Simulation summary

At the PET-OMat-S (machine-learned potential) level, Nb₄CN₃ [Pmm2] (at 9 GPa) shows a cell volume per atom of 11 Å³/atom. According to rigid-ion Morse (force field), 9R-BaGeO₃ [R3̄m] has a Hill shear modulus of 69.27 GPa, a Hill Young's modulus EH of 176.8 GPa, an energy relative to the P63/mmc phase of -127.7 meV atom⁻¹, a Poisson's ratio (Voigt–Reuss–Hill average) of 0.276, a longitudinal wave velocity of the polycrystalline aggregate of 5.867 km/s and a vt (polycrystal) of 3.263 km/s.